CZr (space group Fm-3m), vacancy-assisted Si migration, substitutional on the C site, paired with V_C
functional: DFT-r2SCAN
magnetic moment of Si (in the lowest state): 0 μB
relaxation volume (in the lowest state): 13.0 Å³
shortest Si-Zr distance (in the lowest state): 2.49 Å